DFT results

crystal	symmetry	system	method	remark	result	measured
yttrium lutetium silver telluride YLuAg<sub>2</sub>Te<sub>4</sub>	P-3m1	(2,2) superlattice	optB88-vdW	doubtful: it includes the strain energy of another functional's geometry	E<sub>form</sub> -0.9 eV atom⁻¹	-
Mg<sub>2</sub>ZnCdSSe<sub>3</sub>	Cm	(1,1) superlattice	GLLB-SC	-	directional harmonic mean hole mass ⟨1/m<sub>h</sub>*⟩⁻¹ 0.467 m_e	-
yttrium gallium antimonide YGa<sub>2</sub>Sb	P4/mmm	-	DFT (PBEsol)	-	cell volume per atom 21 Å3/atom	-
Gd<sub>2</sub>VAsO<sub>8</sub>	I-4m2	(1,1) superlattice	DFT (PBEsol)	-	cell volume per atom 14 Å3/atom	-
D022 NbAl<sub>3</sub>	I4/mmm	-	DFT (PBEsol)	-	cell volume per atom 16 Å3/atom	-
Mg<sub>3</sub>ZnSe<sub>2</sub>S<sub>2</sub>	Pm	(2,2) superlattice	GW (G0W0@PBEsol)	-	theoretical energy gap 3.6 eV	-
TiCu<sub>2</sub>Al intermetallic	P4/mmm	-	HLE17	-	near-Fermi-level density of states (DOS, window half-width ≈ 0.4 eV) 0.531 states/eV per atom; spin polarization ratio near the Fermi energy 2.17 %; largest on-site spin moment 1.136 Bohr magnetons	-
CsKCAs<sub>2</sub>	Cm	(1,1) superlattice	HSE06 hybrid DFT	-	theoretical energy gap 2.0 eV	-
aluminum gallium selenide AlGaSe<sub>3</sub>	Pmm2	(1,1) superlattice	PET-MAD-S 1.6 (machine-learned potential)	-	G<sub>Hill</sub> 21.73 GPa; Young's modulus E in the Hill approximation 53.33 GPa; ν<sub>H</sub> 0.227; longitudinal wave speed c<sub>L</sub> in a polycrystal 3.748 km/s; v<sub>t</sub> (polycrystal) 2.228 km/s; Debye temperature (elastic) 250.2 K	-
Hf<sub>2</sub>Zr<sub>2</sub>MnFe<sub>3</sub> intermetallic	P4mm	(2,2) superlattice	PBEsol+DMFT	-	largest paramagnetic-state d-shell local moment at long times 0.497 Bohr magnetons; highest instantaneous on-site magnetic moment of the d electrons 1.906 Bohr magnetons; mass enhancement factor 1.445	-
TiCdMg2	P4/mmm	-	r2SCAN meta-GGA	-	theoretical energy gap 0.0 eV	-
Cr<sub>2</sub>Rh intermetallic	Fd-3m	-	PET-OMat-S (machine-learned potential)	-	longitudinal wave speed c<sub>L</sub> in a polycrystal 6.347 km/s; v<sub>t</sub> (polycrystal) 3.418 km/s; Debye temperature (elastic) 490.8 K	-
Hf<sub>2</sub>Ni<sub>8</sub>AgHg intermetallic	Pmn2<sub>1</sub>	(2,2) superlattice	mBEEF	-	theoretical energy gap 0.0 eV	-
IrPtAl<sub>2</sub> intermetallic	P-3m1	(3,3) superlattice	PET-MAD-S 1.6 (machine-learned potential)	-	E<sub>form</sub> -1.0 eV atom⁻¹	-
ZnInPO	Pmc2<sub>1</sub>	-	DFT-LDA	-	near-Fermi-level density of states (DOS, window half-width ≈ 0.4 eV) 0.104 states/eV per atom	-
Hf<sub>4</sub>ZnSn intermetallic	P4/nmm	(2,2) superlattice	DFT-LDA	-	E<sub>form</sub> -0.2 eV atom⁻¹	-
Ag2CuNi	Cmmm	1 + 1 superlattice	HSE06 hybrid DFT	-	near-Fermi-level density of states (DOS, window half-width ≈ 0.4 eV) 0.273 states/eV per atom	-
CrRh<sub>3</sub>Zn<sub>2</sub> intermetallic	P4/mmm	-	MACE-MPA-0 (machine-learned potential)	-	E<sub>form</sub> -0.3 eV atom⁻¹	-
In<sub>2</sub>SeS	P4/nmm	(2,2) superlattice	HSE12s	-	near-Fermi-level density of states (DOS, window half-width ≈ 0.4 eV) 0.385 states/eV per atom	-
VCuAl	P4/nmm	-	OFR2	doubtful: it includes the strain energy of another functional's geometry	E<sub>form</sub> -0.2 eV atom⁻¹	-
RuPtCoNi2Al3	R3m	1 + 1 superlattice	DFT-LDA	doubtful: it includes the strain energy of another functional's geometry	E<sub>form</sub> -0.6 eV atom⁻¹	-
Pt2Mo-type MoNi2	Immm	-	PET-OMat-S (machine-learned potential)	-	cell volume per atom 12 Å3/atom	-
BaCaAg<sub>4</sub> intermetallic	Pmmm	(1,1) superlattice	SevenNet-0 (machine-learned potential)	-	E<sub>form</sub> -0.3 eV atom⁻¹	-
indium sulfide InS	Pnnm	-	r²SCANh	-	theoretical energy gap 2.3 eV	band gap = 1.9 eV (orthorhombic)
MnCoGe	P63/mmc	-	r2SCAN meta-GGA	doubtful	E<sub>form</sub> -0.2 eV atom⁻¹	-
Na<sub>2</sub>SrSeS	P-3m1	(2,2) superlattice	r2SCAN meta-GGA	-	conduction-band effective mass 0.28 m_e	-
Zr<sub>4</sub>RhFe intermetallic	I422	-	DFT-LDA	doubtful: it includes the strain energy of another functional's geometry	E<sub>form</sub> -0.4 eV atom⁻¹	-
CuCNSe	P63mc	-	MACE-MPA-0 (machine-learned potential)	-	highest zone-center phonon frequency of the computed cell 2206 cm^-1	-
potassium gold aluminum oxide KAuAl<sub>2</sub>O<sub>4</sub>	P-6m2	(1,1) superlattice	DFT-LDA	doubtful	directional harmonic mean hole mass ⟨1/m<sub>h</sub>*⟩⁻¹ 3.402 m_e	-
Zr<sub>4</sub>Mn<sub>3</sub>Rh intermetallic	P4/mmm	-	r2SCAN meta-GGA	doubtful: two programs disagree under PBEsol	589 nm refractive index 2.374; extinction coefficient k at 589 nm 2.565	-
TaNbWAl intermetallic	P4/mmm	(4,4) superlattice	r2SCAN meta-GGA	doubtful: the k-mesh, or the interpolation on it, may be too coarse	near-Fermi-level density of states (DOS, window half-width ≈ 0.4 eV) 0.622 states/eV per atom	-
HfZrRu2N4	P2/m	-	HSE06 hybrid DFT	-	theoretical energy gap 1.6 eV	-